First-principles data

Rh(acac)(CO)2 adsorbed on Rh(211) precovered with 4.5 Si per nm², 1.78 nm² cell, acac: acetylacetonate / rev-vdW-DF2 / q_Bader(ads) -1.47 e / change in work function due to adsorption -0.20 eV / highest adsorbate normal-mode frequency (harmonic approximation) 3039 1/cm
CHOH on CO/Mo(110) at a precoverage of 7.1 CO/nm², cell cross-section 1.12 nm^2 / rev-vdW-DF2 / q_Bader(ads) -0.59 e / change in work function due to adsorption -0.40 eV / highest adsorbate normal-mode frequency (harmonic approximation) 3477 1/cm
diethylzinc on clean Ru(10-10), 1.09 intact molecules per nm² / r²SCAN+rVV10 (remark: at best metastable, as a reacted form is lower in r2SCAN+rVV10) / total Bader charge summed over the adsorbate atoms, net of nuclear charge -0.02 e / adsorbate-induced work function change -1.10 eV
iPrOH adsorbed on bare GaAs(110), 0.74 intact molecules per nm² / r²SCAN+rVV10 / total Bader charge summed over the adsorbate atoms, net of nuclear charge 0.01 e / vacuum level shift ΔE_vac due to adsorption -0.68 eV
AlH(CH3)2(ads) on (Al,Ni)-terminated NiAl(110) with CH3(ads) already present at 7.5 nm⁻², cell cross-section 0.94 nm^2 / rev-vdW-DF2 (remark: the layer rearranges into a lower form than its reference; an adsorbed state may be short-lived) / q_Bader(ads) 0.11 e / change in work function due to adsorption 0.23 eV / highest adsorbate normal-mode frequency (harmonic approximation) 3115 1/cm
cyclic C(CH3)(SiCl2)CHCHCHCH adsorbed on the Si-terminated HfSi(210) surface (lattice parameters b < c < a) / rev-vdW-DF2 / q_Bader(ads) -1.62 e / ΔWF on adsorption, 1.07 nm² per adsorbate 0.10 eV / highest adsorbate normal-mode frequency (harmonic approximation) 3100 1/cm
Ir(EtCp)(CO)2 adsorbed on Ir(111) precovered with 7.4 O per nm², cell cross-section 1.61 nm^2 / rev-vdW-DF2 / q_Bader(ads) 0.11 e / change in work function due to adsorption -0.85 eV / highest adsorbate normal-mode frequency (harmonic approximation) 3081 1/cm
BCl3 on the unhydroxylated, clean rutile GeO2(110) slab, 0.93 intact molecules per nm² / r²SCAN+rVV10 (remark: at best metastable, as a reacted form is lower in r2SCAN+rVV10) / total Bader charge summed over the adsorbate atoms, net of nuclear charge 0.09 e / vacuum level shift ΔE_vac due to adsorption -0.67 eV